When monoclinic Ni3Ag2In (C2) is calculated with optPBE-vdW, the density of states within about 0.2 eV of the Fermi level is 0.861 states/eV per atom.
We ran r2SCAN+SOC on Ba4Rh2AgAuN2 (P4/mmm) (P4/mmm order with 100% unlike pairs) and found that its density of states within about 0.4 eV of the Fermi level is 0.407 states/eV per atom.
We ran optB88-vdW on Mg2Sc2Pd3Pt9 (Fmm2) and found that its density of states within about 0.4 eV of the Fermi level is 0.780 states/eV per atom.
We ran TM on tetragonal TaNb2Si2 (P4/mbm) (-0.8% biaxial strain in the (110) plane) and found that its density of states within about 0.2 eV of the Fermi level is 0.607 states/eV per atom.
When cubic ZnTiBr6 (Fm-3m) is calculated with PBEsol, the volume is 32.5 Å³ per atom.
We ran PBEsol on vacancy-ordered double perovskite cesium chloroplatinate (Fm-3m) (+1.6% uniaxial strain along [110]) (remark: doubtful) and found that its hole mass (harmonic mean over directions) is 3.238 m_e.
When Ruddlesden-Popper strontium orthostannate (I4/mmm) (at 3 GPa) is calculated with mBJ, the hole mass (harmonic mean over directions) is 1.701 m_e and the median energy of the optical transitions is 10.45 eV.
When tetragonal MgNiGa5 (P4/mmm) is calculated with r²SCAN, the lowest optical phonon at the zone centre (negative if imaginary) is 79.06 cm⁻¹.
We ran r²SCAN on Ru4IrPtNi2Al8 (Fmm2) and found that its reflectance at 589 nm is 49.97 %, its refractive index at 589 nm is 2.609, its extinction coefficient at 589 nm is 2.799, its refractive index at 193 nm is 2.275 and its extinction coefficient at 193 nm is 1.596.
When Ca3SeTe2 (P-3m1) is calculated with r²SCAN, the volume is 30.3 Å³ per atom.
We ran PET-OMat-S (machine-learned potential) on monoclinic MnFe2PtPd2 (C2/m) and found that its formation energy is -0.17 eV per atom.
When rhombohedral InGa3BAs5 (R3m) (at 4 GPa) is calculated with GFN1-xTB (tight binding), the volume is 20.9 Å³ per atom.